In₃GaP₃As (space group Pm) was studied in PET-MAD-S 1.6 (machine-learned potential), where its alloy formation enthalpy from the Amm2 parent compounds In₄P₃As and Ga₄P₃As equals 24.01 meV/atom.
Within PET-MAD-S 1.6 (machine-learned potential), In₂Ga₂P₃As (space group Amm2) is found to have an alloy formation enthalpy from the Amm2 parent compounds In₄P₃As and Ga₄P₃As of 25.14 meV/atom.